| Crystal | Symmetry | System | Theory | Result |
|---|---|---|---|---|
| Ga5Pd2Sc5 | Immm | (011) surface | PBEsol | surface energy 1.39 J/m2 |
| SnBe2SiAs4 | I-4 | substitutional Cr impurity at the Si site | the study of a defect (r²SCAN, against HSE06's band edges) | defect's formation energy in mid-gap, under the growth that favours it 1.12 eV; defect's formation energy in mid-gap on its cheapest site, under the growth that favours it 1.12 eV |